Computed values

Compound & Symmetry & System & Method & Result \\
\hline
LiZnBO3 & P-1 & neutral Li interstitial, 48-atom cell, from the pure elements & r²SCAN & ΔE$_f$ 0.99 eV \\
In$_5$Ga$_3$Se$_4$S$_4$ & P3m1 & - & HSEsol & theoretical max. energy gap near E$_F$ 0.909 eV; theoretical occupied-unoccupied gap 0.909 eV \\
VHf$_3$NbC$_5$ & - & film, in (010) orientation,, slab thickness of about 9 Å, surface indexed in the ordered cell & GGA-PBEsol & E$_{vac}$ − E$_F$ 3.88 eV \\
Sc2SnN & R-3m & (11-20) surface, 6.5 Å film & r2SCAN+D3(BJ) & E$_{vac}$ − E$_F$ 3.34 eV \\